crystal; case; theory; remark; energy of the transition state relative to the gas-phase reactant [eV]
splitting of Al(CH₃)₃* into Al(CH₃)₂* and CH₃* on the (321) face of molybdenum with preadsorbed chlorine at 7.2 × 10¹⁴ cm⁻²; 1.11 nm² cell; rev-vdW-DF2; "this method missed its lab check on clean surfaces' barriers; the layer rearranges into a higher form than its reference, and a lower one may exist"; -0.53